Simulation summary

PBEsol gives CoIr3Si4 (Pm) a volume of 13.3 A^3/atom.
PBEsol predicts that NaAg2Al3O6 (C2/m) has a volume of 10.2 A^3/atom.